DFT results

Crystal  Space group  System  Method  Remark  Result
wurtzite AlN  P6_3mc, no. 186  oxygen interstitial (O_{i}), defect charge +1, spin moment 1 μ_B, n_def = 1×10²⁰ cm⁻³, scattering by free carriers excluded, direction-averaged  r2SCAN + T-matrix and Boltzmann transport  this method missed its lab check on dopants that give free carriers; the defect's scattering is probably a little low; leaves out scattering by the defect's spin or reorientation  κ_L (300 K, boundary MFP 20 nm) 28.9 W m-1 K-1; κ_L (300 K, boundary MFP 100 nm) 61.0 W m-1 K-1; κ_L (300 K, boundary MFP 1000 nm) 110 W m-1 K-1
rutile GeO2  P4_2/mnm, no. 136  silicon replacing germanium (SiGe), neutral defects, 1 × 10²⁰ cm⁻³, directionally averaged  PBEsol (partly with r2SCAN force constants) + T-matrix and Boltzmann transport  the same calculation in r2SCAN missed its lab check  lattice thermal conductivity at 300 K with defect scattering from the mass difference only 42.3 W m-1 K-1; κ_lat at 300 K with the defect modeled as a pure force-constant perturbation 43.4 W m-1 K-1
c-In2O3  -  arsenic interstitial (As_{i}), charge state +3, free-carrier scattering neglected  PBEsol (partly with r2SCAN force constants) + T-matrix and Boltzmann transport  the same calculation in r2SCAN missed its lab check on dopants that give free carriers; the defect's scattering is probably a little low; rough, as it's largely extrapolated to long waves; rough, as an atom is too loosely held to be harmonic  phononic thermal conductivity at 300 K with 1 × 10²¹ defects per cubic centimetre 1.87 W m-1 K-1
zinc-blende GaAs  F-43m  P on Ga's site, neutral, 1e20 defects/cm³  HSE06 (partly with r2SCAN force constants) + T-matrix and Boltzmann transport  the same calculation in r2SCAN missed its lab check; from a small supercell, whose images affect the defect strongly; the force constants are rough  lattice thermal conductivity at 300 K with defect scattering from the mass difference only 41.1 W m-1 K-1; κ_lat at 300 K with the defect modeled as a pure force-constant perturbation 16.9 W m-1 K-1
m-HfO2  -  beryllium replacing hafnium (BeHf), 1E20 defects/cm3 of charge -2, Be shifted off its lattice site (interstitial-like, adjacent vacancy), no phonon scattering by carriers, direction-averaged  PBEsol (partly with r2SCAN force constants) + T-matrix and Boltzmann transport  the same calculation in r2SCAN missed its lab check on dopants that give free carriers; the host's anharmonic force constants fit less well than usual  lattice thermal conductivity at 300 K with defect scattering from the mass difference only 12.2 W m-1 K-1
3C-SiC  F-43m, no. 216  potassium replacing carbon (KC), net charge +3 per defect, number density 1 x 10^20/cm^3, scattering by free charge carriers excluded  HSE06 (partly with r2SCAN force constants) + T-matrix and Boltzmann transport  the same calculation in r2SCAN missed its lab check on dopants that give free carriers; the defect's scattering is probably a little low; may not be converged in the phonon mesh; from a small supercell, whose images affect the defect strongly  κ_lat at 300 K with the defect modeled as a pure force-constant perturbation 214 W m-1 K-1
monoclinic Ga2O3  -  phosphorus replacing oxygen (PO), three-coordinate oxygen site (two Ga_tet neighbors), defect charge -1, P relaxed off-center, electron–phonon scattering not included, 1 × 10²⁰ defects per cm³, isotropic average  r2SCAN + T-matrix and Boltzmann transport  this method missed its lab check on dopants that give free carriers  lattice thermal conductivity at 300 K with defect scattering from the mass difference only 18.5 W m-1 K-1
wurtzite GaN  P63mc  interstitial O, charge -2, no free-carrier scattering, 1e20 defects/cm³  PBEsol (partly with r2SCAN force constants) + T-matrix and Boltzmann transport  the same calculation in r2SCAN missed its lab check on dopants that give free carriers; the defect's scattering is probably a little low  κ_L (⊥ c, 300 K) 93.5 W m-1 K-1; phonon thermal conductivity parallel to the c-axis at T = 300 K 91.9 W m-1 K-1
ZnInGaO4  R3m  Sb on Ga's site, ordered model, charge +2, no free-carrier scattering, averaged over directions  r2SCAN + T-matrix and Boltzmann transport  this method missed its lab check on dopants that give free carriers; the defect's scattering is probably a little low; the real, disordered material conducts heat much less well  lattice thermal conductivity κ_L (300 K, 1e17 defects/cm³) 24.8 W m-1 K-1; lattice thermal conductivity at 300 K for a defect concentration of 1 × 10¹⁸ cm⁻³ 24.7 W m-1 K-1; lattice thermal conductivity (LTC) with 1 × 10^19 defects/cm^3 at T = 300 K 24.4 W m-1 K-1; κ_L at 300 K with 1 × 10²⁰ defects/cm³ 21.8 W m-1 K-1; phononic thermal conductivity at 300 K with 1 × 10²¹ defects per cubic centimetre 14.1 W m-1 K-1
diamond cubic Si  Fd-3m  Er on Si's site, charge -1, Er relaxed off the site, no free-carrier scattering, 1e20 defects/cm³  HSE06 (partly with r2SCAN force constants) + T-matrix and Boltzmann transport  the same calculation in r2SCAN missed its lab check on dopants that give free carriers; from a small supercell, whose images affect the defect strongly; rough, as an atom is too loosely held to be harmonic  κ_L (300 K, boundary MFP 20 nm) 11.5 W m-1 K-1; κ_L (300 K, boundary MFP 100 nm) 19.1 W m-1 K-1; κ_L (300 K, boundary MFP 1000 nm) 24.7 W m-1 K-1
zinc-blende InP  F-43m  interstitial H, charge +1, no free-carrier scattering  HSE06 (partly with r2SCAN force constants) + T-matrix and Boltzmann transport  the same calculation in r2SCAN missed its lab check on dopants that give free carriers; the defect's scattering is probably a little low; rough, as an atom is too loosely held to be harmonic  lattice thermal conductivity κ_L (300 K, 1e17 defects/cm³) 70.8 W m-1 K-1; lattice thermal conductivity at 300 K for a defect concentration of 1 × 10¹⁸ cm⁻³ 64.7 W m-1 K-1; lattice thermal conductivity (LTC) with 1 × 10^19 defects/cm^3 at T = 300 K 45.5 W m-1 K-1; κ_L at 300 K with 1 × 10²⁰ defects/cm³ 23.6 W m-1 K-1; phononic thermal conductivity at 300 K with 1 × 10²¹ defects per cubic centimetre 8.85 W m-1 K-1
rutile SnO2  P42/mnm  vacancy on O's site, neutral, 1e20 defects/cm³, averaged over directions  PBEsol (partly with r2SCAN force constants) + T-matrix and Boltzmann transport  the same calculation in r2SCAN missed its lab check; a lower structure may have been missed; this charge state may not be the stable one  κ_L (300 K, boundary MFP 20 nm) 8.85 W m-1 K-1; κ_L (300 K, boundary MFP 100 nm) 13.7 W m-1 K-1; κ_L (300 K, boundary MFP 1000 nm) 17.9 W m-1 K-1
zinc-blende GeSi  F-43m, no. 216  oxygen interstitial (O_{i}), ordered structure, neutral charge state  PBEsol (partly with r2SCAN force constants) + T-matrix and Boltzmann transport  the same calculation in r2SCAN missed its lab check; from a small supercell, whose images affect the defect strongly; the real, disordered material conducts heat much less well; rough, as an atom is too loosely held to be harmonic  lattice thermal conductivity κ_L (300 K, 1e17 defects/cm³) 109 W m-1 K-1; lattice thermal conductivity at 300 K for a defect concentration of 1 × 10¹⁸ cm⁻³ 108 W m-1 K-1; lattice thermal conductivity (LTC) with 1 × 10^19 defects/cm^3 at T = 300 K 98.4 W m-1 K-1; κ_L at 300 K with 1 × 10²⁰ defects/cm³ 63.5 W m-1 K-1; phononic thermal conductivity at 300 K with 1 × 10²¹ defects per cubic centimetre 25.7 W m-1 K-1
C  Fd-3m, no. 227  substitutional hydrogen atom (HC), H relaxes away from the ideal site, net defect charge +1, phonon scattering by carriers not included  PBEsol (partly with r2SCAN force constants) + T-matrix and Boltzmann transport  the same calculation in r2SCAN missed its lab check on dopants that give free carriers; from a small supercell, whose images affect the defect strongly  lattice thermal conductivity κ_L (300 K, 1e17 defects/cm³) 2300 W m-1 K-1; lattice thermal conductivity at 300 K for a defect concentration of 1 × 10¹⁸ cm⁻³ 2190 W m-1 K-1; lattice thermal conductivity (LTC) with 1 × 10^19 defects/cm^3 at T = 300 K 1590 W m-1 K-1; κ_L at 300 K with 1 × 10²⁰ defects/cm³ 679 W m-1 K-1; phononic thermal conductivity at 300 K with 1 × 10²¹ defects per cubic centimetre 237 W m-1 K-1
β-Si3N4  P63/m  Ge on Si's site, neutral, averaged over directions  PBEsol (partly with r2SCAN force constants) + T-matrix and Boltzmann transport  the same calculation in r2SCAN missed its lab check; this method makes the pure crystal's conductivity far too high  lattice thermal conductivity κ_L (300 K, 1e17 defects/cm³) 163 W m-1 K-1; lattice thermal conductivity at 300 K for a defect concentration of 1 × 10¹⁸ cm⁻³ 161 W m-1 K-1; lattice thermal conductivity (LTC) with 1 × 10^19 defects/cm^3 at T = 300 K 144 W m-1 K-1; κ_L at 300 K with 1 × 10²⁰ defects/cm³ 88.7 W m-1 K-1; phononic thermal conductivity at 300 K with 1 × 10²¹ defects per cubic centimetre 36.4 W m-1 K-1
sapphire (Al2O3)  -  lead replacing aluminum (PbAl), direction-averaged, q = +1, n_def = 1e20 cm⁻³, carrier-phonon scattering not included  PBEsol (partly with r2SCAN force constants) + T-matrix and Boltzmann transport  the same calculation in r2SCAN missed its lab check on dopants that give free carriers; the defect's scattering is probably a little low; may not be converged in the phonon mesh  κ_L (300 K, boundary MFP 20 nm) 10.5 W m-1 K-1; κ_L (300 K, boundary MFP 100 nm) 15.4 W m-1 K-1; κ_L (300 K, boundary MFP 1000 nm) 20.5 W m-1 K-1